Computed values

| Compound | Case | Functional | Remark | Mo 3d5/2 BE (vs. EF, calibrated to one measured line) [eV] | ΔEB(Mo 3d) relative to the electrode-interior average without the defect [eV] | Initial-state component of the Mo 3d binding-energy shift, referenced to the average peak position inside the electrode in the defect-free structure [eV] | Final-state (FS) part of the molybdenum 3d photoemission shift from the average line inside the electrode before the defect is introduced [eV] |
|---|---|---|---|---|---|---|---|
| monoclinic HfO2(010) between Mo(110) electrodes with 5.6 more O per nm² | Mo atom (bonded to 1 Si at 2.47 Å and 12 Mo at 2.62 to 3.15 Å; bonded to the added Si; 2.3 Å into the electrode from the electrode's outer plane) at Si on Mo's site (0.4 Å into the electrode from the electrode's outer plane) in a stack | PBEsol ΔSCF on r2SCAN geometries | atoms' shifts narrowly missed their lab check; one small model of the interface; includes a wider rearrangement of the stack | 227.99 | -0.20 | -0.19 | -0.01 |